Computed values

Cs3BrI2 (I4/mmm), -0.75% biaxial strain in the (001) plane by PBEsol => lowest optical phonon at the zone centre (negative if imaginary) 15.88 cm⁻¹, mean electronic relative permittivity 2.825
AlBP2 (P-4m2) by PBEsol => lowest optical phonon at the zone centre (negative if imaginary) 178.6 cm⁻¹
ZrPtS2Se2 (P-3m1) by rev-vdW-DF2 => lowest optical phonon at the zone centre (negative if imaginary) 28.85 cm⁻¹
BaYLi2O5 (P4/mmm) by MACE-MPA-0 (machine-learned potential) (remark: doubtful: it relaxed to a cell whose proportions differ from the given one's by over 8%) => lowest optical phonon at the zone centre (negative if imaginary) 69.01 cm⁻¹
zinc-blende GaAs (F-43m), +0.8% uniaxial strain along [110] by PBE+D3(BJ) => lowest optical phonon at the zone centre (negative if imaginary) 266.1 cm⁻¹
ordered Ta0.5Nb0.5P (Imm2), -3% isotropic strain within the (010) plane by PET-MAD-S 1.6 (machine-learned potential) => lowest optical phonon at the zone centre (negative if imaginary) 162.1 cm⁻¹
hexagonal Na3Sb (P63/mmc), -1.5% biaxial strain in the (0001) plane by WC => lowest optical phonon at the zone centre (negative if imaginary) 49.88 cm⁻¹
VPtSi (F-43m) by PBEsol => lowest optical phonon at the zone centre (negative if imaginary) 252.3 cm⁻¹
ordered Hf0.5Ti0.5O2 (I-4m2), +1.2% isotropic strain within the (001) plane by PBEsol => lowest optical phonon at the zone centre (negative if imaginary) -154.9 cm⁻¹, mean electronic relative permittivity 5.447, long-wavelength refractive index (mean over directions) 2.334, birefringence (extraordinary less ordinary index) -0.141 [experiment: Hf0.5Ti0.5O2 (orthorhombic, Pbcn): refractive index 2.2 (film, at 550 nm, annealed, XPS Hf:Ti 0.38:0.62)]
2H-copper indium oxide, -1.6% isotropic strain within the (11-20) plane by PBE => lowest optical phonon at the zone centre (negative if imaginary) 29.28 cm⁻¹
silicon (Ia-3), at 1.5 GPa by SCC-DFTB (tight binding) => lowest optical phonon at the zone centre (negative if imaginary) 168.8 cm⁻¹
wurtzite magnesium oxide, +2.4% [0001] uniaxial strain by rigid-ion Morse (force field) => lowest optical phonon at the zone centre (negative if imaginary) 148.2 cm⁻¹
hcp cobalt, +1.6% isotropic strain within the (0001) plane by MEAM (force field) => lowest optical phonon at the zone centre (negative if imaginary) 160.6 cm⁻¹
trigonal tellurium (P3221), -0.8% [1-100] uniaxial strain by PBEsol => lowest optical phonon at the zone centre (negative if imaginary) 79.25 cm⁻¹
In2GaSb3 (Cmc21) by PET-OMat-S+D3(BJ) (machine-learned potential) => lowest optical phonon at the zone centre (negative if imaginary) 29.91 cm⁻¹
titanium disulfide (P-3m1) by optB88-vdW => lowest optical phonon at the zone centre (negative if imaginary) 126.2 cm⁻¹
WO3 (Pm-3m), +1% biaxial strain in the (001) plane by r²SCAN => lowest optical phonon at the zone centre (negative if imaginary) -322.3 cm⁻¹
coesite (silica) by PBEsol => lowest optical phonon at the zone centre (negative if imaginary) 75.93 cm⁻¹
W2MoSe9 (Cmmm) by WC => lowest optical phonon at the zone centre (negative if imaginary) -97.21 cm⁻¹
MoRh (R-3m), +2% isotropic strain within the (0001) plane by PET-OMAD-S (machine-learned potential) => lowest optical phonon at the zone centre (negative if imaginary) 109.1 cm⁻¹
CdMn2O4 (I41/a) by SevenNet-0 (machine-learned potential) (remark: not the ground state) => lowest optical phonon at the zone centre (negative if imaginary) 110.5 cm⁻¹
Ta5MoN6 (P-31m) by SevenNet-l3i5 (machine-learned potential) => lowest optical phonon at the zone centre (negative if imaginary) -93.77 cm⁻¹
Be2RuPt (P4/mmm), at 4 GPa by PBEsol => lowest optical phonon at the zone centre (negative if imaginary) 120.2 cm⁻¹
InSc2AlN4 (P3m1) by PET-OMAD-S (machine-learned potential) => lowest optical phonon at the zone centre (negative if imaginary) 47.24 cm⁻¹
PtLi4 (Im-3m) by PET-OMat-S (machine-learned potential) => lowest optical phonon at the zone centre (negative if imaginary) -182.8 cm⁻¹
Zr5C2O3 (R-3m) by MACE-MPA-0 (machine-learned potential) => lowest optical phonon at the zone centre (negative if imaginary) 64.76 cm⁻¹
ordered In0.75Ga0.25P (I-43m) by PBEsol => lowest optical phonon at the zone centre (negative if imaginary) 35.13 cm⁻¹
Ag2Ni3 (R-3m) by MACE-MPA-0 (machine-learned potential) => lowest optical phonon at the zone centre (negative if imaginary) 47.44 cm⁻¹
ordered InP0.5As0.5 (P-4m2), +0.75% [001] uniaxial strain by PBEsol => lowest optical phonon at the zone centre (negative if imaginary) 58.50 cm⁻¹
InGaPSb (Pmm2), +2.4% isotropic strain within the (100) plane by PBEsol+D3(BJ) => lowest optical phonon at the zone centre (negative if imaginary) 50.65 cm⁻¹
BaSrHfPbO6 (P42/mmc) by PBEsol => lowest optical phonon at the zone centre (negative if imaginary) -167.3 cm⁻¹
TiSnS4 (P-3m1), -1.2% isotropic strain within the (0001) plane by PBE+D3(BJ) => lowest optical phonon at the zone centre (negative if imaginary) 34.70 cm⁻¹